First-principles data

crystal  system  theory  remark  result
amorphous Ga2O3  interstitial Ti  DFT-HSE06  this method missed its lab check; a learned potential made the glass  standard deviation over sites of the vertical level above valence band (charge +2 to +3) 0.73 eV; standard deviation over sites of the vertical level above valence band (charge +1 to +2) 0.37 eV
amorphous Ta28.57O71.43 (at.%)  W_Ta center  DFT-HSE06  this method missed its lab check; a learned potential made the glass  standard deviation over sites of the vertical level above valence band (charge +1 to 0) 0.27 eV; standard deviation over sites of the vertical level above valence band (charge 0 to +1) 0.23 eV; standard deviation over sites of the vertical level above valence band (charge -1 to 0) 0.36 eV; standard deviation over sites of the vertical level above valence band (charge -2 to -1) 0.21 eV
amorphous Si33.33O66.67 (at.%)  In_Si center  DFT-HSE06  this method missed its lab check; a learned potential made the glass; HSE06 spreads holes too much in silica  standard deviation over sites of the vertical level above valence band (charge 0 to -1) 0.31 eV; standard deviation over sites of the vertical level above valence band (charge -1 to 0) 0.06 eV; standard deviation over sites of the vertical level above valence band (charge -2 to -1) 0.79 eV
amorphous Sn33.33O66.67 (at.%)  Ge_Sn center  DFT-HSE06  this method missed its lab check; a learned potential made the glass; only 2 of 6 sites gave a value  standard deviation over sites of the vertical level above valence band (charge +1 to 0) 0.30 eV; standard deviation over sites of the vertical level above valence band (charge -2 to -1) 0.57 eV
amorphous Hf16.67Si16.67O66.67 (at.%)  C_i center  DFT-HSE06  this method missed its lab check; a learned potential made the glass; only 3 of 6 sites gave a value  standard deviation over sites of the vertical level above valence band (charge +2 to +1) 0.40 eV
amorphous Te33.33O66.67 (at.%)  vanadium at the Te position  DFT-HSE06  this method missed its lab check; a learned potential made the glass; only 3 of 6 sites gave a value  standard deviation over sites of the vertical level above valence band (charge +1 to 0) 0.26 eV
amorphous AlN  N vacancy  DFT-HSE06  this method missed its lab check in oxides; a learned potential made the glass; often inside a band  standard deviation over sites of the vertical level above valence band (charge +2 to +3) 0.47 eV; standard deviation over sites of the vertical level above valence band (charge +1 to +2) 0.50 eV
amorphous Zr18.18Al18.18O63.64 (at.%)  W_Zr center  DFT-HSE06  this method missed its lab check; a learned potential made the glass  standard deviation over sites of the vertical level above valence band (charge +2 to +1) 0.07 eV; standard deviation over sites of the vertical level above valence band (charge +1 to +2) 0.23 eV; standard deviation over sites of the vertical level above valence band (charge +1 to 0) 0.25 eV; standard deviation over sites of the vertical level above valence band (charge 0 to +1) 0.35 eV; standard deviation over sites of the vertical level above valence band (charge -1 to 0) 0.47 eV
amorphous Si40N40O20 (at.%)  O_i center  DFT-HSE06  this method missed its lab check in oxides; a learned potential made the glass  standard deviation over sites of the vertical level above valence band (charge -1 to -2) 0.40 eV
amorphous Hf2Si2O5N2  C on N's site  DFT-HSE06  this method missed its lab check in oxides; a learned potential made the glass; only 2 of 6 sites gave a value  standard deviation over sites of the vertical level above valence band (charge +1 to 0) 1.44 eV
amorphous Ca10Mg10Si20O60 (at.%)  Fe_Mg center  DFT-HSE06  this method missed its lab check; a learned potential made the glass; HSE06 spreads holes too much in silica; only 2 of 6 sites gave a value  standard deviation over sites of the vertical level above valence band (charge +2 to +1) 0.19 eV; standard deviation over sites of the vertical level above valence band (charge 0 to -1) 0.07 eV
amorphous Al28.57Mg14.29O57.14 (at.%)  Cu_i center  DFT-HSE06  this method missed its lab check; a learned potential made the glass  standard deviation over sites of the vertical level above valence band (charge +3 to +2) 0.45 eV; standard deviation over sites of the vertical level above valence band (charge +2 to +1) 0.55 eV; standard deviation over sites of the vertical level above valence band (charge +1 to +2) 0.29 eV; standard deviation over sites of the vertical level above valence band (charge 0 to +1) 0.45 eV; standard deviation over sites of the vertical level above valence band (charge -1 to 0) 0.50 eV